DFT results

Calculations on Pd5Sn in R32 with HSE06 yield a density of states N(E) averaged over approximately EF ± 0.2 eV of 0.414 states/eV per atom.
Calculations on CoC₂N₂SeS in Cm, monoclinic with optB86b-vdW (remark: doubtful: it includes the strain energy of another functional's geometry) yield a formation enthalpy of 0.24 eV per atom.
With evGW@r²SCAN, we obtain for Cs₂ZrBr₅I in I4mm, tetragonal a calculated minimum direct energy gap of 5.597 eV.
Calculations on the platinum nickel silicide PtNiSi₄ in R3̄m, rhombohedral with LDA yield a density of states N(E) averaged over approximately EF ± 0.2 eV of 0.317 states/eV per atom.
Calculations on the magnesium iridium copper germanide Mg₄IrCuGe₂ in P6̄m2, hexagonal with optB88-vdW yield a formation enthalpy of -0.30 eV per atom.
Calculations on Au2In3 in P-3m1 (on the lattice of Ir2In3) with HSE06 yield a calculated energy gap of 0.00 eV.
With PBEsol, we obtain for L10 CoPt in P4/mmm, tetragonal (+2.4% uniaxial deformation along [110]) a lowest optical phonon frequency at Γ (imaginary shown as negative) of 147.8 cm-1.
With GW (G0W0@r²SCAN), we obtain for Cs2MoF5 in P4/mmm (remark: not the ground state) a calculated energy gap of 4.75 eV.